- wurtzite AlN (P63mc), Ga on Al's site next to Y on Al's site, charge +1, spin 1/2, about C1 symmetry, nucleus: Al with 4 N at 1.85 to 1.95 Å, 1.95 Å from the atom with the most spin: HSE06 (remark: the isotropic part lacks core polarization) principal ²⁷Al hyperfine coupling of smallest magnitude -19.0 MHz, principal ²⁷Al hyperfine coupling of second-largest magnitude -21.4 MHz, largest-magnitude principal value of the ²⁷Al hyperfine tensor -22.1 MHz